Calculated properties

## Al_2 cluster on the clean m-HfO2(-111) surface, lowest-energy structure found, unreacted with the surface
rev-vdW-DF2 results
remark: the same calculation in r2SCAN+rVV10 missed its lab check
energy per atom relative to the bulk metal: 1.12 eV
binding energy per atom against free atoms (positive if bound): 2.23 eV

## W_6 cluster on the clean α-MoO3(010) surface, lowest-energy structure found, unreacted with the surface
r2SCAN+rVV10 results
remark: this method missed its lab check; an atom lies within the surface; rests on an intact structure that is metastable against reacting with the surface
energy per atom relative to the bulk metal: 1.79 eV
binding energy per atom against free atoms (positive if bound): 6.56 eV
energy to split into adsorbed clusters of 3 and 3 atoms: -1.42 eV

## a 5-atom Ru cluster on bare TiN(111), ending in Ti, lowest form found, unreacted with the surface
DFT-PBEsol results
remark: the same calculation in r2SCAN+rVV10 missed its lab check; includes a change of the slab's own moment; a much lower form may have been missed; a larger cell may hold a lower, longer shape; the slab's magnetism may be an artefact
energy per atom relative to the bulk metal: 0.41 eV
binding energy per atom against free atoms (positive if bound): 7.36 eV
energy to split into adsorbed clusters of 3 and 2 atoms: -0.16 eV

## a 2-atom Cu cluster on Si(100)-(2×1), with one H on each dimer atom, lowest form found, unreacted with the surface
r2SCAN+rVV10 results
remark: this method missed its lab check
energy per atom relative to the bulk metal: 1.59 eV
binding energy per atom against free atoms (positive if bound): 2.55 eV